Relaxed structures from a DFT study of Cr on Mo's site in free-standing monolayer MoSSe (Janus 2H)

They can include metastable forms and reference structures, such as a clean host or a free molecule. Learned potentials proposed many of the starting structures, and made any amorphous part.

A slab (CrMo80S81Se81, charge +1, net moment 1 μB), relaxed in r2SCAN+rVV10:
243
Lattice="29.1328 0 0 -14.5664 25.2298 0 0 0 19" pbc="T T F"
Se 3.234 1.867 7.904
Se 6.473 1.871 7.892
Se 9.712 1.871 7.884
Se 12.948 1.871 7.881
Se 16.185 1.871 7.881
Se 19.421 1.87 7.884
Se 22.661 1.871 7.893
Se 25.901 1.865 7.906
Se -1.616 4.671 7.896
Se 1.617 4.67 7.896
Se 4.857 4.67 7.892
Se 8.094 4.673 7.885
Se 11.33 4.673 7.882
Se 14.566 4.673 7.881
Se 17.803 4.673 7.882
Se 21.039 4.673 7.886
Se 24.276 4.669 7.893
Se -3.238 7.474 7.887
Se 0 7.476 7.887
Se 3.239 7.474 7.886
Se 6.475 7.475 7.884
Se 9.712 7.476 7.882
Se 12.948 7.476 7.881
Se 16.184 7.476 7.881
Se 19.42 7.476 7.882
Se 22.657 7.475 7.884
Se -4.857 10.278 7.881
Se -1.619 10.279 7.882
Se 1.619 10.279 7.882
Se 4.857 10.278 7.881
Se 8.094 10.278 7.881
Se 11.33 10.278 7.881
Se 14.566 10.278 7.881
Se 17.802 10.278 7.881
Se 21.039 10.278 7.881
Se -6.475 13.081 7.88
Se -3.238 13.082 7.88
Se 0 13.082 7.879
Se 3.238 13.082 7.88
Se 6.475 13.081 7.88
Se 9.712 13.081 7.881
Se 12.949 13.081 7.882
Se 16.184 13.081 7.882
Se 19.42 13.081 7.881
Se -8.094 15.884 7.881
Se -4.856 15.885 7.88
Se -1.619 15.885 7.879
Se 1.619 15.885 7.879
Se 4.856 15.885 7.88
Se 8.094 15.884 7.881
Se 11.331 15.884 7.884
Se 14.566 15.884 7.885
Se 17.802 15.884 7.884
Se -9.713 18.688 7.886
Se -6.475 18.688 7.881
Se -3.237 18.689 7.879
Se 0 18.689 7.879
Se 3.237 18.689 7.879
Se 6.475 18.688 7.881
Se 9.713 18.688 7.887
Se 12.95 18.689 7.893
Se 16.183 18.688 7.892
Se -11.331 21.495 7.895
Se -8.092 21.492 7.886
Se -4.855 21.493 7.881
Se -1.618 21.493 7.88
Se 1.618 21.493 7.88
Se 4.855 21.493 7.882
Se 8.092 21.491 7.887
Se 11.331 21.494 7.896
Se 14.566 21.496 7.904
Se -9.714 24.295 7.895
Se -6.474 24.297 7.886
Se -3.237 24.297 7.881
Se 0 24.297 7.88
Se 3.237 24.297 7.881
Se 6.474 24.297 7.887
Se 9.713 24.294 7.896
Se 0 1.824 7.956
Se -12.987 24.318 7.954
Se 12.986 24.317 7.956
Cr 0.002 -0.001 9.607
Mo 3.248 0.001 9.6
Mo 6.477 0.002 9.581
Mo 9.713 0.001 9.574
Mo 12.949 0.002 9.571
Mo 16.184 0.002 9.571
Mo 19.42 0.001 9.574
Mo 22.656 0.003 9.582
Mo 25.883 -0.002 9.602
Mo -1.623 2.815 9.602
Mo 1.624 2.812 9.601
Mo 4.855 2.803 9.588
Mo 8.095 2.805 9.578
Mo 11.331 2.805 9.573
Mo 14.566 2.805 9.572
Mo 17.802 2.805 9.573
Mo 21.038 2.804 9.578
Mo 24.28 2.802 9.589
Mo 0.001 5.609 9.584
Mo 3.241 5.609 9.582
Mo 6.477 5.608 9.578
Mo 9.713 5.608 9.574
Mo 12.949 5.608 9.572
Mo 16.184 5.608 9.572
Mo 19.42 5.608 9.574
Mo 22.657 5.608 9.578
Mo 25.891 5.607 9.582
Mo -4.857 8.411 9.574
Mo -1.619 8.412 9.575
Mo 1.619 8.412 9.575
Mo 4.857 8.411 9.574
Mo 8.094 8.41 9.573
Mo 11.331 8.41 9.572
Mo 14.566 8.41 9.572
Mo 17.802 8.41 9.572
Mo 21.038 8.41 9.573
Mo -6.476 11.213 9.571
Mo -3.239 11.213 9.571
Mo 0 11.213 9.571
Mo 3.239 11.213 9.571
Mo 6.476 11.213 9.571
Mo 9.712 11.212 9.572
Mo 12.948 11.212 9.572
Mo 16.184 11.212 9.572
Mo 19.421 11.212 9.572
Mo -8.093 14.015 9.571
Mo -4.856 14.016 9.57
Mo -1.619 14.016 9.57
Mo 1.619 14.016 9.57
Mo 4.856 14.016 9.57
Mo 8.093 14.015 9.571
Mo 11.33 14.015 9.573
Mo 14.566 14.014 9.574
Mo 17.803 14.015 9.573
Mo -9.711 16.818 9.574
Mo -6.475 16.818 9.571
Mo -3.237 16.82 9.57
Mo 0 16.82 9.57
Mo 3.237 16.82 9.57
Mo 6.475 16.818 9.571
Mo 9.712 16.818 9.574
Mo 12.948 16.817 9.578
Mo 16.185 16.816 9.578
Mo -11.33 19.62 9.581
Mo -8.091 19.621 9.575
Mo -4.855 19.623 9.571
Mo -1.619 19.624 9.57
Mo 1.619 19.624 9.57
Mo 4.855 19.623 9.571
Mo 8.091 19.622 9.575
Mo 11.33 19.618 9.582
Mo 14.567 19.624 9.588
Mo -12.943 22.416 9.6
Mo -9.708 22.425 9.583
Mo -6.472 22.426 9.575
Mo -3.236 22.428 9.571
Mo 0 22.428 9.57
Mo 3.236 22.428 9.571
Mo 6.472 22.426 9.575
Mo 9.709 22.424 9.584
Mo 12.943 22.417 9.601
S 0 1.824 11.062
S 3.243 1.872 11.12
S 6.482 1.87 11.103
S 9.715 1.87 11.098
S 12.949 1.87 11.095
S 16.183 1.87 11.095
S 19.417 1.87 11.097
S 22.651 1.871 11.104
S 25.893 1.871 11.121
S -1.619 4.686 11.106
S 1.621 4.684 11.107
S 4.861 4.678 11.103
S 8.097 4.675 11.099
S 11.332 4.674 11.096
S 14.566 4.673 11.095
S 17.801 4.674 11.096
S 21.036 4.675 11.099
S 24.272 4.678 11.104
S -3.239 7.482 11.099
S 0 7.485 11.1
S 3.24 7.482 11.099
S 6.477 7.479 11.097
S 9.713 7.477 11.096
S 12.949 7.476 11.095
S 16.184 7.476 11.095
S 19.419 7.477 11.096
S 22.656 7.479 11.097
S -4.857 10.281 11.095
S -1.62 10.282 11.095
S 1.62 10.282 11.095
S 4.857 10.281 11.095
S 8.094 10.279 11.095
S 11.33 10.278 11.095
S 14.566 10.278 11.095
S 17.803 10.278 11.095
S 21.039 10.279 11.095
S -6.475 13.082 11.094
S -3.238 13.083 11.093
S 0 13.083 11.093
S 3.238 13.083 11.093
S 6.475 13.082 11.094
S 9.711 13.08 11.095
S 12.948 13.079 11.096
S 16.185 13.079 11.096
S 19.422 13.08 11.095
S -8.091 15.883 11.095
S -4.855 15.884 11.093
S -1.619 15.885 11.092
S 1.619 15.885 11.092
S 4.855 15.884 11.093
S 8.092 15.883 11.095
S 11.328 15.881 11.098
S 14.567 15.88 11.099
S 17.805 15.881 11.098
S -9.707 18.684 11.099
S -6.471 18.686 11.094
S -3.236 18.688 11.093
S 0 18.689 11.092
S 3.236 18.688 11.093
S 6.471 18.686 11.094
S 9.707 18.683 11.099
S 12.946 18.681 11.104
S 16.188 18.681 11.103
S -11.319 21.485 11.106
S -8.084 21.487 11.099
S -4.852 21.491 11.094
S -1.618 21.492 11.093
S 1.618 21.492 11.093
S 4.852 21.491 11.095
S 8.084 21.487 11.1
S 11.32 21.484 11.107
S 14.567 21.486 11.12
S -12.985 24.317 11.062
S -9.7 24.29 11.106
S -6.468 24.295 11.099
S -3.234 24.296 11.095
S 0 24.296 11.094
S 3.234 24.296 11.095
S 6.467 24.295 11.099
S 9.698 24.289 11.107
S 12.987 24.318 11.063

A slab (CrMo35S36Se36), relaxed in rev-vdW-DF2:
108
Lattice="19.416 0 0 -9.708 16.8147 0 0 0 19" pbc="T T F"
Se 0 1.804 7.92
Se 3.235 1.868 7.874
Se 6.471 1.867 7.877
Se 9.709 1.868 7.878
Se 12.946 1.868 7.88
Se 16.181 1.868 7.877
Se -1.613 4.658 7.877
Se 1.612 4.658 7.876
Se 4.852 4.67 7.877
Se 8.089 4.67 7.878
Se 11.327 4.67 7.879
Se 14.563 4.67 7.879
Se -3.236 7.47 7.879
Se 0 7.469 7.878
Se 3.235 7.47 7.879
Se 6.472 7.474 7.878
Se 9.708 7.474 7.879
Se 12.944 7.474 7.878
Se -4.857 10.278 7.879
Se -1.619 10.275 7.878
Se 1.62 10.275 7.879
Se 4.857 10.279 7.879
Se 8.09 10.278 7.879
Se 11.325 10.277 7.879
Se -6.479 13.088 7.876
Se -3.239 13.08 7.879
Se 0.001 13.079 7.879
Se 3.241 13.081 7.88
Se 6.48 13.089 7.878
Se 9.708 13.08 7.875
Se -8.145 15.912 7.919
Se -4.867 15.881 7.875
Se -1.621 15.881 7.879
Se 1.623 15.882 7.88
Se 4.868 15.882 7.878
Se 8.145 15.913 7.923
Cr 0.002 0 9.573
Mo 3.228 0.006 9.584
Mo 6.465 -0.001 9.583
Mo 9.708 0 9.585
Mo 12.952 0 9.586
Mo 16.189 0.007 9.588
Mo 1.62 2.791 9.585
Mo 4.853 2.801 9.584
Mo 8.089 2.801 9.584
Mo 11.326 2.801 9.586
Mo 14.563 2.802 9.587
Mo 17.797 2.791 9.587
Mo -3.232 5.599 9.585
Mo 0 5.597 9.584
Mo 3.232 5.598 9.583
Mo 6.47 5.605 9.584
Mo 9.707 5.605 9.585
Mo 12.945 5.605 9.586
Mo -4.854 8.408 9.585
Mo -1.618 8.405 9.584
Mo 1.618 8.405 9.584
Mo 4.854 8.407 9.585
Mo 8.089 8.409 9.585
Mo 11.326 8.409 9.585
Mo -6.476 11.216 9.584
Mo -3.238 11.211 9.584
Mo 0 11.21 9.584
Mo 3.238 11.211 9.585
Mo 6.476 11.217 9.585
Mo 9.707 11.212 9.585
Mo -4.86 14.016 9.584
Mo -1.619 14.013 9.585
Mo 1.62 14.013 9.585
Mo 4.861 14.017 9.586
Mo 8.101 14.017 9.587
Mo 11.316 14.016 9.585
S 0.001 1.79 11.064
S 3.236 1.868 11.123
S 6.47 1.867 11.117
S 9.707 1.868 11.119
S 12.945 1.868 11.12
S 16.181 1.868 11.126
S -1.613 4.66 11.12
S 1.613 4.659 11.119
S 4.852 4.669 11.118
S 8.088 4.67 11.118
S 11.326 4.671 11.119
S 14.563 4.671 11.12
S -3.235 7.47 11.117
S 0 7.469 11.117
S 3.235 7.469 11.117
S 6.471 7.473 11.118
S 9.707 7.474 11.119
S 12.944 7.474 11.119
S -4.857 10.278 11.117
S -1.619 10.275 11.117
S 1.619 10.275 11.117
S 4.857 10.278 11.118
S 8.09 10.278 11.119
S 11.326 10.278 11.118
S -6.479 13.088 11.12
S -3.239 13.08 11.116
S 0 13.079 11.118
S 3.24 13.08 11.118
S 6.48 13.088 11.12
S 9.709 13.08 11.125
S -8.155 15.919 11.064
S -4.866 15.882 11.119
S -1.622 15.882 11.117
S 1.622 15.882 11.118
S 4.867 15.882 11.122
S 8.16 15.92 11.065

A slab (CrMo80S81Se81), relaxed in r2SCAN+rVV10:
243
Lattice="29.1328 0 0 -14.5664 25.2298 0 0 0 19" pbc="T T F"
Se 0 1.814 7.936
Se 3.234 1.867 7.891
Se 6.472 1.868 7.889
Se 9.711 1.869 7.889
Se 12.948 1.869 7.889
Se 16.185 1.869 7.889
Se 19.422 1.869 7.889
Se 22.661 1.868 7.892
Se 25.898 1.868 7.894
Se -1.615 4.664 7.889
Se 1.613 4.664 7.888
Se 4.854 4.671 7.889
Se 8.092 4.672 7.889
Se 11.329 4.672 7.889
Se 14.566 4.672 7.889
Se 17.803 4.672 7.889
Se 21.041 4.672 7.89
Se 24.279 4.671 7.891
Se -3.237 7.473 7.89
Se 0 7.473 7.89
Se 3.236 7.473 7.889
Se 6.474 7.476 7.889
Se 9.711 7.476 7.889
Se 12.948 7.476 7.889
Se 16.185 7.476 7.889
Se 19.422 7.476 7.889
Se 22.659 7.476 7.889
Se -4.856 10.279 7.889
Se -1.619 10.279 7.889
Se 1.619 10.279 7.889
Se 4.856 10.279 7.889
Se 8.092 10.279 7.889
Se 11.329 10.279 7.889
Se 14.566 10.279 7.889
Se 17.803 10.279 7.889
Se 21.04 10.279 7.889
Se -6.474 13.082 7.889
Se -3.237 13.082 7.889
Se 0 13.082 7.889
Se 3.237 13.082 7.889
Se 6.474 13.082 7.889
Se 9.711 13.082 7.889
Se 12.948 13.082 7.889
Se 16.185 13.082 7.889
Se 19.422 13.082 7.889
Se -8.092 15.885 7.889
Se -4.856 15.885 7.889
Se -1.619 15.885 7.889
Se 1.619 15.885 7.889
Se 4.856 15.885 7.889
Se 8.092 15.885 7.889
Se 11.329 15.885 7.889
Se 14.566 15.886 7.889
Se 17.803 15.886 7.889
Se -9.713 18.69 7.889
Se -6.474 18.689 7.889
Se -3.237 18.689 7.889
Se 0 18.689 7.889
Se 3.237 18.689 7.889
Se 6.474 18.689 7.889
Se 9.713 18.691 7.89
Se 12.948 18.691 7.891
Se 16.184 18.691 7.891
Se -11.333 21.499 7.888
Se -8.094 21.493 7.89
Se -4.855 21.492 7.889
Se -1.618 21.492 7.889
Se 1.619 21.492 7.889
Se 4.856 21.492 7.889
Se 8.095 21.494 7.891
Se 11.334 21.5 7.89
Se 14.567 21.495 7.892
Se -12.995 24.322 7.935
Se -9.719 24.295 7.887
Se -6.475 24.296 7.889
Se -3.237 24.295 7.889
Se 0 24.295 7.889
Se 3.237 24.295 7.889
Se 6.477 24.296 7.89
Se 9.721 24.295 7.891
Se 12.996 24.324 7.938
Cr 0.002 0 9.58
Mo 3.239 0.003 9.585
Mo 6.47 -0.001 9.579
Mo 9.711 0 9.58
Mo 12.948 0 9.58
Mo 16.185 0 9.58
Mo 19.422 0 9.58
Mo 22.664 -0.001 9.582
Mo 25.895 0.004 9.588
Mo 1.623 2.802 9.585
Mo 4.855 2.803 9.58
Mo 8.092 2.803 9.579
Mo 11.329 2.803 9.58
Mo 14.566 2.803 9.58
Mo 17.803 2.803 9.58
Mo 21.041 2.803 9.58
Mo 24.278 2.804 9.584
Mo 27.511 2.803 9.587
Mo -3.235 5.603 9.58
Mo 0 5.603 9.581
Mo 3.234 5.602 9.579
Mo 6.473 5.606 9.579
Mo 9.711 5.607 9.58
Mo 12.948 5.607 9.58
Mo 16.185 5.607 9.58
Mo 19.422 5.607 9.58
Mo 22.659 5.607 9.58
Mo -4.856 8.41 9.58
Mo -1.619 8.409 9.579
Mo 1.618 8.409 9.579
Mo 4.855 8.41 9.579
Mo 8.092 8.41 9.58
Mo 11.329 8.41 9.58
Mo 14.566 8.41 9.58
Mo 17.803 8.41 9.58
Mo 21.04 8.41 9.58
Mo -6.474 11.213 9.58
Mo -3.237 11.213 9.58
Mo 0 11.213 9.58
Mo 3.237 11.213 9.58
Mo 6.474 11.213 9.58
Mo 9.711 11.213 9.58
Mo 12.948 11.213 9.58
Mo 16.185 11.213 9.58
Mo 19.422 11.213 9.58
Mo -8.092 14.016 9.58
Mo -4.856 14.016 9.58
Mo -1.618 14.016 9.58
Mo 1.619 14.016 9.58
Mo 4.855 14.016 9.58
Mo 8.092 14.016 9.58
Mo 11.329 14.016 9.58
Mo 14.566 14.016 9.58
Mo 17.803 14.016 9.58
Mo -9.711 16.82 9.58
Mo -6.474 16.82 9.58
Mo -3.237 16.82 9.58
Mo 0 16.82 9.58
Mo 3.237 16.82 9.58
Mo 6.474 16.82 9.58
Mo 9.711 16.82 9.58
Mo 12.948 16.82 9.58
Mo 16.185 16.82 9.58
Mo -11.331 19.627 9.58
Mo -8.093 19.623 9.579
Mo -4.855 19.623 9.579
Mo -1.619 19.623 9.58
Mo 1.618 19.623 9.58
Mo 4.856 19.623 9.58
Mo 8.093 19.623 9.58
Mo 11.331 19.627 9.581
Mo 14.566 19.625 9.582
Mo -9.714 22.428 9.58
Mo -6.474 22.427 9.579
Mo -3.237 22.426 9.58
Mo 0 22.426 9.58
Mo 3.237 22.426 9.58
Mo 6.475 22.427 9.58
Mo 9.715 22.429 9.582
Mo 12.952 22.424 9.587
Mo 16.183 22.423 9.586
S 0.001 1.806 11.058
S 3.238 1.869 11.11
S 6.474 1.868 11.102
S 9.711 1.869 11.103
S 12.948 1.869 11.102
S 16.185 1.869 11.102
S 19.422 1.869 11.102
S 22.659 1.868 11.105
S 25.896 1.869 11.113
S -1.615 4.67 11.107
S 1.615 4.669 11.106
S 4.854 4.672 11.103
S 8.092 4.672 11.102
S 11.329 4.672 11.102
S 14.566 4.672 11.102
S 17.803 4.672 11.102
S 21.04 4.672 11.103
S 24.278 4.674 11.105
S -3.237 7.475 11.102
S 0 7.475 11.102
S 3.237 7.474 11.101
S 6.474 7.475 11.102
S 9.711 7.476 11.102
S 12.948 7.476 11.102
S 16.185 7.476 11.102
S 19.422 7.476 11.102
S 22.659 7.476 11.102
S -4.856 10.279 11.102
S -1.619 10.279 11.102
S 1.619 10.279 11.102
S 4.856 10.279 11.102
S 8.092 10.279 11.102
S 11.329 10.279 11.102
S 14.566 10.279 11.102
S 17.803 10.279 11.102
S 21.04 10.279 11.102
S -6.474 13.082 11.102
S -3.237 13.082 11.102
S 0 13.082 11.102
S 3.237 13.082 11.102
S 6.474 13.082 11.102
S 9.711 13.082 11.102
S 12.948 13.082 11.102
S 16.185 13.082 11.102
S 19.422 13.082 11.102
S -8.092 15.885 11.102
S -4.856 15.885 11.102
S -1.619 15.885 11.102
S 1.619 15.885 11.102
S 4.856 15.885 11.102
S 8.092 15.885 11.102
S 11.329 15.885 11.102
S 14.566 15.886 11.103
S 17.803 15.886 11.103
S -9.712 18.69 11.102
S -6.474 18.689 11.102
S -3.237 18.689 11.102
S 0 18.689 11.102
S 3.237 18.689 11.102
S 6.474 18.689 11.102
S 9.712 18.689 11.103
S 12.947 18.689 11.104
S 16.185 18.69 11.103
S -11.33 21.496 11.107
S -8.093 21.492 11.102
S -4.855 21.492 11.102
S -1.618 21.492 11.102
S 1.619 21.492 11.102
S 4.856 21.492 11.102
S 8.094 21.492 11.103
S 11.331 21.496 11.108
S 14.567 21.492 11.112
S -12.999 24.326 11.058
S -9.715 24.294 11.106
S -6.475 24.296 11.102
S -3.237 24.295 11.102
S 0 24.295 11.102
S 3.237 24.295 11.102
S 6.475 24.295 11.103
S 9.716 24.294 11.11
S 13.004 24.327 11.059

A slab (CrMo35S36Se36, charge -1, net moment 1 μB), relaxed in rev-vdW-DF2:
108
Lattice="19.416 0 0 -9.708 16.8147 0 0 0 19" pbc="T T F"
Se 0 1.802 7.931
Se 3.235 1.869 7.878
Se 6.47 1.865 7.88
Se 9.708 1.866 7.878
Se 12.945 1.865 7.879
Se 16.179 1.868 7.876
Se -1.612 4.661 7.875
Se 1.61 4.662 7.875
Se 4.85 4.67 7.88
Se 8.088 4.67 7.879
Se 11.327 4.67 7.879
Se 14.565 4.67 7.879
Se -3.234 7.471 7.877
Se -0.001 7.471 7.879
Se 3.233 7.472 7.877
Se 6.47 7.474 7.878
Se 9.707 7.474 7.878
Se 12.945 7.474 7.878
Se -4.855 10.278 7.877
Se -1.618 10.275 7.876
Se 1.617 10.275 7.876
Se 4.853 10.278 7.877
Se 8.088 10.279 7.879
Se 11.327 10.279 7.879
Se -6.477 13.089 7.876
Se -3.238 13.079 7.879
Se -0.001 13.077 7.876
Se 3.237 13.079 7.878
Se 6.475 13.088 7.874
Se 9.708 13.078 7.876
Se -8.147 15.914 7.93
Se -4.865 15.879 7.876
Se -1.621 15.879 7.878
Se 1.62 15.879 7.877
Se 4.864 15.879 7.875
Se 8.148 15.915 7.931
Cr 0.001 0.001 9.597
Mo 3.25 0.014 9.59
Mo 16.165 0.013 9.588
Mo 1.636 2.809 9.589
Mo 4.853 2.802 9.586
Mo 8.09 2.8 9.584
Mo 11.325 2.8 9.583
Mo 14.562 2.802 9.585
Mo 17.777 2.806 9.589
Mo -3.229 5.605 9.583
Mo -0.001 5.602 9.585
Mo 3.227 5.606 9.583
Mo 6.47 5.606 9.583
Mo 9.707 5.605 9.583
Mo 12.945 5.606 9.583
Mo -4.853 8.408 9.583
Mo -1.618 8.409 9.582
Mo 1.616 8.409 9.582
Mo 4.851 8.409 9.583
Mo 8.088 8.408 9.583
Mo 11.327 8.408 9.583
Mo -6.468 11.216 9.583
Mo -3.235 11.209 9.583
Mo -0.001 11.209 9.582
Mo 3.233 11.21 9.582
Mo 6.467 11.216 9.582
Mo 9.708 11.211 9.585
Mo -4.856 14.013 9.586
Mo -1.617 14.01 9.583
Mo 1.617 14.01 9.582
Mo 4.855 14.013 9.584
Mo 8.094 13.993 9.588
Mo 11.32 13.994 9.589
Mo -3.239 16.807 9.584
Mo 0 16.812 9.583
Mo 3.239 16.807 9.583
S -0.001 1.803 11.064
S 3.239 1.871 11.126
S 6.472 1.864 11.115
S 9.708 1.866 11.116
S 12.944 1.864 11.114
S 16.175 1.87 11.125
S -1.615 4.668 11.123
S 1.613 4.67 11.123
S 4.849 4.673 11.115
S 8.088 4.67 11.115
S 11.327 4.67 11.115
S 14.565 4.673 11.114
S -3.234 7.473 11.116
S -0.001 7.474 11.115
S 3.233 7.474 11.116
S 6.469 7.475 11.115
S 9.707 7.475 11.115
S 12.945 7.474 11.116
S -4.853 10.277 11.116
S -1.618 10.276 11.116
S 1.617 10.276 11.116
S 4.852 10.278 11.115
S 8.086 10.278 11.114
S 11.329 10.278 11.114
S -6.472 13.083 11.123
S -3.235 13.077 11.115
S 0 13.076 11.116
S 3.235 13.077 11.114
S 6.47 13.082 11.122
S 9.707 13.074 11.125
S -8.146 15.914 11.064
S -4.858 15.877 11.123
S -1.619 15.877 11.116
S 1.619 15.877 11.115
S 4.857 15.877 11.122
S 8.146 15.913 11.061

A slab (CrMo80S81Se81, charge -1, net moment 1 μB), relaxed in r2SCAN+rVV10:
243
Lattice="29.1328 0 0 -14.5664 25.2298 0 0 0 19" pbc="T T F"
Se 3.262 1.884 7.89
Se 6.485 1.87 7.889
Se 9.716 1.868 7.886
Se 12.952 1.868 7.885
Se 16.188 1.867 7.886
Se 19.426 1.866 7.89
Se 22.664 1.861 7.894
Se 25.908 1.855 7.901
Se -1.601 4.645 7.897
Se 1.621 4.667 7.882
Se 4.862 4.681 7.889
Se 8.096 4.675 7.887
Se 11.334 4.673 7.885
Se 14.571 4.673 7.886
Se 17.81 4.671 7.888
Se 21.049 4.667 7.892
Se 24.289 4.661 7.897
Se -3.228 7.462 7.895
Se 0.003 7.467 7.895
Se 3.237 7.478 7.887
Se 6.476 7.481 7.886
Se 9.714 7.479 7.885
Se 12.952 7.478 7.886
Se 16.19 7.477 7.887
Se 19.429 7.474 7.89
Se 22.668 7.47 7.894
Se -4.852 10.273 7.893
Se -1.619 10.273 7.891
Se 1.617 10.278 7.888
Se 4.854 10.282 7.886
Se 8.093 10.283 7.885
Se 11.332 10.283 7.886
Se 14.57 10.283 7.887
Se 17.808 10.281 7.89
Se 21.045 10.278 7.892
Se -6.474 13.082 7.892
Se -3.238 13.08 7.891
Se -0.003 13.08 7.888
Se 3.234 13.082 7.886
Se 6.472 13.083 7.885
Se 9.711 13.086 7.886
Se 12.95 13.088 7.888
Se 16.187 13.089 7.89
Se 19.423 13.086 7.892
Se -8.096 15.892 7.893
Se -4.858 15.886 7.891
Se -1.622 15.883 7.888
Se 1.614 15.883 7.886
Se 4.85 15.883 7.886
Se 8.088 15.885 7.887
Se 11.328 15.89 7.89
Se 14.567 15.895 7.892
Se 17.801 15.895 7.892
Se -9.718 18.703 7.895
Se -6.477 18.693 7.891
Se -3.24 18.687 7.888
Se -0.004 18.686 7.886
Se 3.23 18.685 7.886
Se 6.465 18.684 7.887
Se 9.702 18.686 7.889
Se 12.944 18.697 7.894
Se 16.181 18.705 7.897
Se -11.343 21.521 7.897
Se -8.098 21.499 7.895
Se -4.857 21.491 7.888
Se -1.62 21.489 7.886
Se 1.614 21.488 7.886
Se 4.847 21.487 7.887
Se 8.08 21.485 7.889
Se 11.313 21.486 7.89
Se 14.561 21.51 7.901
Se -9.714 24.301 7.883
Se -6.472 24.294 7.887
Se -3.235 24.293 7.886
Se 0 24.293 7.885
Se 3.234 24.292 7.887
Se 6.467 24.289 7.889
Se 9.697 24.284 7.89
Se 12.943 24.294 7.921
Se 0.026 1.787 7.956
Se -13.006 24.359 7.955
Mo 3.29 0.045 9.589
Mo 9.717 -0.002 9.576
Mo 12.95 -0.002 9.575
Mo -1.613 2.79 9.593
Mo 1.682 2.828 9.589
Mo 4.876 2.815 9.582
Mo 8.104 2.805 9.577
Mo 11.336 2.803 9.575
Mo 14.57 2.803 9.575
Mo 17.806 2.801 9.578
Mo 21.043 2.798 9.582
Mo 24.281 2.792 9.587
Mo -3.223 5.594 9.585
Mo 0.01 5.597 9.585
Mo 3.234 5.616 9.578
Mo 6.481 5.616 9.577
Mo 9.716 5.61 9.575
Mo 12.953 5.608 9.575
Mo 16.19 5.607 9.577
Mo 19.428 5.605 9.58
Mo 22.666 5.601 9.583
Mo -4.848 8.404 9.584
Mo -1.615 8.407 9.583
Mo 1.622 8.413 9.579
Mo 4.857 8.416 9.576
Mo 8.096 8.416 9.575
Mo 11.333 8.413 9.575
Mo 14.571 8.412 9.576
Mo 17.808 8.411 9.578
Mo 21.046 8.408 9.581
Mo -6.471 11.212 9.581
Mo -3.235 11.211 9.581
Mo 0 11.213 9.579
Mo 3.236 11.216 9.577
Mo 6.474 11.216 9.575
Mo 9.712 11.217 9.575
Mo 12.95 11.217 9.577
Mo 16.188 11.217 9.578
Mo 19.425 11.215 9.58
Mo -8.092 14.02 9.581
Mo -4.855 14.017 9.581
Mo -1.62 14.016 9.579
Mo 1.616 14.016 9.577
Mo 4.852 14.016 9.576
Mo 8.089 14.017 9.576
Mo 11.329 14.019 9.578
Mo 14.566 14.022 9.579
Mo 17.805 14.023 9.581
Mo -9.714 16.828 9.582
Mo -6.474 16.823 9.581
Mo -3.238 16.819 9.579
Mo -0.003 16.818 9.577
Mo 3.231 16.817 9.576
Mo 6.467 16.816 9.577
Mo 9.704 16.817 9.579
Mo 12.944 16.825 9.581
Mo 16.184 16.829 9.583
Mo -11.333 19.641 9.585
Mo -8.093 19.627 9.583
Mo -4.856 19.623 9.579
Mo -1.62 19.621 9.577
Mo 1.613 19.62 9.576
Mo 4.846 19.618 9.577
Mo 8.08 19.616 9.579
Mo 11.315 19.618 9.582
Mo 14.558 19.632 9.587
Mo -12.956 22.439 9.593
Mo -9.713 22.44 9.585
Mo -6.47 22.428 9.579
Mo -3.235 22.424 9.577
Mo -0.002 22.423 9.576
Mo 3.23 22.422 9.577
Mo 6.461 22.419 9.579
Mo 9.692 22.415 9.582
Mo 12.917 22.411 9.589
Mo -8.085 25.223 9.579
Mo 1.617 25.227 9.576
Mo 4.85 25.225 9.579
Mo 8.081 25.22 9.583
Mo 11.3 25.211 9.59
Cr 14.461 25.169 9.597
S 0.027 1.783 11.045
S -13.008 24.363 11.045
S 3.272 1.89 11.117
S 6.491 1.868 11.099
S 9.719 1.868 11.099
S 12.952 1.868 11.098
S 16.186 1.867 11.099
S 19.421 1.865 11.102
S 22.658 1.86 11.106
S 25.901 1.855 11.111
S -1.602 4.655 11.111
S 1.629 4.68 11.118
S 4.863 4.688 11.099
S 8.099 4.676 11.098
S 11.334 4.673 11.097
S 14.57 4.672 11.098
S 17.807 4.671 11.1
S 21.045 4.668 11.103
S 24.286 4.664 11.106
S -3.229 7.467 11.105
S 0.006 7.473 11.102
S 3.24 7.482 11.102
S 6.478 7.483 11.099
S 9.714 7.479 11.097
S 12.951 7.477 11.097
S 16.188 7.476 11.099
S 19.426 7.474 11.102
S 22.666 7.471 11.105
S -4.852 10.275 11.104
S -1.616 10.277 11.104
S 1.62 10.281 11.102
S 4.856 10.283 11.099
S 8.094 10.283 11.098
S 11.331 10.282 11.098
S 14.569 10.281 11.099
S 17.806 10.28 11.101
S 21.043 10.278 11.103
S -6.473 13.083 11.103
S -3.237 13.081 11.103
S -0.001 13.082 11.101
S 3.235 13.083 11.1
S 6.471 13.083 11.099
S 9.71 13.084 11.099
S 12.948 13.086 11.1
S 16.186 13.086 11.102
S 19.423 13.085 11.103
S -8.094 15.89 11.104
S -4.856 15.886 11.103
S -1.62 15.884 11.102
S 1.615 15.884 11.1
S 4.849 15.883 11.1
S 8.086 15.883 11.1
S 11.325 15.887 11.101
S 14.565 15.892 11.103
S 17.802 15.892 11.104
S -9.714 18.7 11.106
S -6.474 18.692 11.104
S -3.238 18.688 11.101
S -0.003 18.686 11.1
S 3.23 18.684 11.1
S 6.463 18.682 11.101
S 9.698 18.682 11.104
S 12.94 18.692 11.105
S 16.182 18.701 11.106
S -11.335 21.515 11.111
S -8.091 21.498 11.102
S -4.853 21.492 11.102
S -1.619 21.49 11.1
S 1.613 21.488 11.1
S 4.845 21.485 11.101
S 8.075 21.482 11.104
S 11.304 21.48 11.112
S 14.558 21.504 11.111
S -9.699 24.302 11.118
S -6.466 24.295 11.102
S -3.233 24.293 11.099
S -0.001 24.293 11.099
S 3.231 24.291 11.1
S 6.462 24.287 11.104
S 9.688 24.28 11.112
S 12.937 24.289 11.088
